| crystal | space group | theory | electronic permittivity | lowest optical vibration at Γ [cm⁻¹] | highest vibration at Γ, with the longitudinal shift [cm⁻¹] | mean Born charge of Os [e] | largest principal refractive index |
|---|---|---|---|---|---|---|---|
| SnOsS | Pmn2_1 | DFT-PBEsol | 20.96 | 85 | 438 | -5.59 | 4.87 |